Simulation summary

4H-SiC, C vacancy paired with a substitutional vanadium impurity at the Si site, C at the h site, Si at the k site, total moment 1 μB for q = +2 and 2 μB for q = +1, metastable geometry for q = +1 by HSE06 -> mass-weighted atomic displacement between the relaxed +2 and +1 charge states 1.00 amu^½ Å, maximum displacement of any atom between the q = +2 and q = +1 geometries 0.11 Å
monoclinic ZrO2, C interstitial (C(i)), net magnetization 0 μB (q = 0), 1 μB (q = -1), metastable geometry for q = 0 by r²SCAN (remark: one charge is never the lowest (negative U)) -> mass-weighted atomic displacement between the relaxed 0 and -1 charge states 2.89 amu^½ Å, maximum displacement of any atom between the q = 0 and q = -1 geometries 0.44 Å
monoclinic HfO2, vacancy-Mg pair (V(O)–Mg(Hf)), O sublattice position coordinated by 3 Hf atoms, mean separation 2.08 Å, total spin magnetization 0 μB (charge state 0), 1 μB (charge state -1), metastable state of the 0 defect by r²SCAN -> mass-weighted atomic displacement between the relaxed 0 and -1 charge states 3.26 amu^½ Å, maximum displacement of any atom between the q = 0 and q = -1 geometries 0.16 Å
aluminum nitride (AlN), vacancy-Si pair (V(N)–Si(Al)), μ_tot(q = +2) = 0 μB, μ_tot(q = +1) = 1 μB by r²SCAN (remark: the pair isn't bound at some charges) -> mass-weighted atomic displacement between the relaxed +2 and +1 charge states 1.97 amu^½ Å, maximum displacement of any atom between the q = +2 and q = +1 geometries 0.21 Å